Simulation summary

With HSE06 on r2SCAN+rVV10 geometries, we obtain for orthorhombic antipolar Hf0.5Zr0.5O2 (space group No. 61, Pbca) containing scandium on 12.5% of its cation sites and charge-balancing oxygen vacancies on 3.12% of its O sites (0% biaxial strain relative to the polar phase's (111) plane, lowest-energy orientation for this phase, one Hf14Zr14Sc4O62 SQS cell) (remark: not checked against measurements) a ΔE relative to the polar Pca2_1 film of -2.4 meV per formula unit.
Calculations on Fe on Ga's site next to interstitial Be in wurtzite GaN (P63mc) (charge +2, spin 5/2, about Cs symmetry, nucleus: Be with 3 N at 1.66 to 1.67 Å and 6 Ga at 2.26 to 2.61 Å, part of the defect, 3.75 Å from the atom with the most spin) with r2SCAN on HSE06 geometries yield an isotropic ⁹Be HFCC a_iso of -1.21 MHz, a ⁹Be anisotropic hyperfine parameter b (A∥ = a + 2b) of -0.27 MHz, a quadrupole interaction constant eQV_zz/h for ⁹Be of 1.74 MHz and a local spin population from Voronoi analysis of 0.018 electrons.
With ωB97M-V/SMD//B3LYP-D4, we obtain for the second intermediate in the aqueous cleavage of the Si-N bond of SiCl(OH)2-NHSiH3 (a cluster model of nitride with leftover Cl) by H2F3⁻ (3 further explicit waters, etchant at 1 mol/L, associative path; at this point: adduct) a WBI of the Si–N bond to the leaving group of 0.46, an IAO atomic charge at the Si centre of 1.80 e, an IAO atomic charge on the departing N atom of -0.95 e and a bond order (Wiberg) of the new Si–F linkage of 0.58.
With LAK with a full core hole on r2SCAN geometries, we obtain for an O atom (of a hydroxyl; neighbours Zn at 1.99 Å (which has 4 O), In at 2.27 Å (6 O), In at 2.36 Å (6 O); H at 0.967 Å; 0.97 Å from the defect) at interstitial H (charge +1; as a hydroxyl; nearest metals Zn at 2.4 Å, In at 2.6 Å, In at 2.7 Å, Zn at 2.9 Å and Zn at 3.0 Å) in a-InGaZnO (In:Ga:Zn = 1:1:2) (remark: such values missed their lab check; a learned potential made the glass) an O K-edge NEXAFS onset shift referenced to the same atom without the defect of 2.03 eV and a change in oxygen K-edge X-ray absorption centroid energy from that of the same atom without the defect of 0.66 eV.
Calculations on a short-circuited VN(001)/PbZr0.5Ti0.5O3(001)/VN(001) heterostructure with PbZr0.5Ti0.5O3 in the tetragonal P4mm phase (17 cation planes thick, ending in PbO, ordered alloy, rock-salt VN strained to fit the film, abrupt single-domain model) with LDA on r2SCAN+rVV10 geometries (remark: not checked against measurements; carriers spilled into the film in r2SCAN+rVV10, so barriers and fields reflect a pinned band edge, not the interface) yield an electric field across the film thickness (negative when opposing the polarisation) of 1.5 MV/cm.
Calculations on an ordered monolayer of the amine C8H19N (R-NH2 → RNH2*, R = octyl) on bare CoSi2(111), ending in a Si-Co-Si trilayer (3.28 molecules/nm², 2 per cell) with BEEF-vdW on rev-vdW-DF2 geometries (remark: this kind of calculation missed its lab check; such changes were mostly too negative) yield a work function difference (coated minus uncoated) of -2.81 eV.
With HSE06 ΔSCF on r2SCAN geometries, we obtain for a nearest-neighbor Nb_{Hf}–C_{O} pair in m-HfO2 (charge -1, on the O site with 4 Hf at 2.14 to 2.25 Å, atom: Nb with 1 C at 1.92 Å and 6 O at 2.03 to 2.28 Å, part of the defect) (remark: such values missed their lab check, which had only other elements) a Nb 3d core-level binding energy shift relative to substitutional Nb on the Hf site in charge state +1 of -2.61 eV.
With LAK with a full core hole on r2SCAN geometries, we obtain for an O atom (neighbours Ga at 1.90 Å (which has 5 O), In at 2.13 Å (5 O), In at 2.23 Å (6 O), In at 2.52 Å (7 O)) in a-In-Ga-O (cation ratio In:Ga = 2:1) (quenched sample no. 7, free of defects, convolved with a 1 eV broadening function, energies calibrated on the observed peak of ZnO) (remark: such values missed their lab check; a learned potential made the glass) an O K-edge XANES onset energy at σ = 0.25 Mb of 531.60 eV, a center of mass of the O K-edge XAS spectrum between 528 and 548 eV of 538.62 eV, an O K-edge NEXAFS peak position (1st of 3) of 533.2 eV, a hν at the 2nd of 3 O K-edge absorption maxima of 538.0 eV and an O K-edge XANES peak position (peak 3 of 3) of 539.7 eV.
Calculations on the band of the bend of CH bonded to two C and Ru (the 3rd highest in wavenumber of 7 such; 2 modes per cell) at the reacting site after the step RuCp2 → Ru(C5H5)* + C5H5* on bare Ru(0001) (1.0 nm² cell) with r2SCAN+rVV10 (remark: such values missed their lab check in r2SCAN+rVV10; the product may have lower forms) yield a minimum harmonic wavenumber among the band's modes of 1240 cm-1 and a ν̃_harm of the band's highest-wavenumber component of 1274 cm-1.
Calculations on an extra O atom in amorphous TaC (in one cell, at the highest saddle of the easiest endless path, with nearby atoms Ta 1.95, Ta 1.96, Ta 1.99 Å away, without zero-point energy) with RPBE on rescaled r2SCAN geometries (remark: not checked against measurements; a site's energy may be too low, if the glass itself settled; a most stable site has a host atom moved to another place, and a lower one may have been missed; for H in metallic glasses such barriers are mostly above the measured ones; a learned potential made the glass) yield an activation energy for diffusion of 3.64 eV.
With G₀W₀@r2SCAN + r2SCAN relaxation energies, we obtain for Ba on Al's site in luzonite Ga3AlAs4 (P-43m) (an ordered alloy) (remark: not converged with the cell's size; not checked against measurements) a (+/0) donor level above the valence band of 0.39 eV and a (0/-) acceptor level above the valence band of 0.79 eV.
Calculations on Al at the CSL interface of Mo(110) with two graphene layers (area per solute 1.12 nm², commensurate at 16:22 surface cells, twist angle of 6.2°, in-plane strains of -0.1% and -2.6% in the graphene) with rev-vdW-DF2 (remark: not checked against measurements; an idealized interface, with no sites tried inside the graphene) yield an energy change on moving the solute from a substitutional site in bulk Mo to the most stable segregation site of -0.70 eV.
With LAK on r2SCAN geometries, we obtain for the P-4m2 phase of Si3Ge with zinc substituted for 2.08% of its silicon atoms (7.5×10²⁰ dopants per cm³) (ordered (non-random) alloy, ordered array of neutral dopants, site adjacent to 2 Si and 2 Ge atoms, undoped-host r2SCAN cell, site point group C2v, SOC off) (remark: not checked against measurements; another form is close in energy, and other methods may prefer it; its carriers are neither clearly free nor bound) a doping-induced conduction band edge shift (aligned at the host cores) of 0.076 eV, a CBM spectral weight of 97 %, a Zn contribution to the conduction band minimum of 1.0 % and an exchange splitting of the conduction band minimum (minority minus majority spin) of 0.013 eV.
With transition-state theory on HSE06-D3(BJ)//r2SCAN+rVV10, we obtain for the etch step Br2(g) → Br (on a further Ge) + Br (on the site's neighbour Ge and the site's own Ge), with the surface's Ge-Ge (the named bond) parted (the first reaction of Br2 near the Ge-Ge back bond of (*Ge)2(*GeBr)GeBr) on Ge(100)-(2×1), with one Br on each dimer atom (1.28 nm² cell) (remark: r2SCAN+rVV10 missed its lab check on barriers; a higher saddle may lie on the way; another bond may react more easily) a log10 of the rate of passage through the TS in s⁻¹ per free site from the gas-phase reactant at 1 Torr and 25 °C of -14.4, a log10 of the rate of passage through the TS in s⁻¹ per free site from the gas-phase reactant at 1 Torr and 250 °C of -7.4, a log10 of the rate of passage through the TS in s⁻¹ per free site from the gas-phase reactant at 1 Torr and 600 °C of -3.5, a log10 of the rate constant in s⁻¹ for reaction from the adsorbed state at 25 °C of -8.6, a log10 of the rate constant in s⁻¹ for reaction from the adsorbed state at 250 °C of 0.3 and a log10 of the rate constant in s⁻¹ for reaction from the adsorbed state at 600 °C of 5.0.
With PBEsol on HSE06 geometries, we obtain for a nearest-neighbor V_{O}–Sc_{Hf} pair in hafnium zirconium oxide HfZrO4 (Pc) (polar orthorhombic phase, Hf and Zr in alternate (001) planes, charge +2, spin 1/2, on the O site with 2 Hf and 1 Zr at a mean 2.11 Å, about C1 symmetry, nucleus: Sc with 6 O at 2.05 to 2.24 Å, part of the defect, 2.24 Å from the atom with the most spin) a local spin population from Voronoi analysis of -0.008 electrons.
With r2SCAN+rVV10, we obtain for MoO2Cl2 adsorbed on the clean anatase TiO2(001) surface (not dissociated, surface concentration 0.78E14 cm-2) (remark: partly dissociated, with a bond stretched by over 18%; the real surface's reconstruction is left out; the surface is metastable, as it has a lower form; a bond of the surface opens) a net QTAIM charge of the adsorbate of -0.21 e and a vacuum level shift upon adsorption of 1.08 eV.